DFT-r2SCAN gives an unsupported (110) film with a thickness of 1.05 nm, made of RhAl (Pm-3m) (slab of 5 atomic layers, ordered Cl adlayer (8 atoms/nm²) on the top surface, 300 K, transport along [001]) (remark: not checked against measurements; the adsorbed atoms are so close that they probably repel and overlap) a ballistic conductance per width (Fermi level shifted by -0.2 eV) of 8.72 G₀/nm, a ballistic conductance per width (Fermi level shifted by -0.1 eV) of 8.11 G₀/nm, a ballistic conductance per width (Fermi level shifted by +0.1 eV) of 7.72 G₀/nm and a ballistic conductance per width (Fermi level shifted by +0.2 eV) of 7.22 G₀/nm.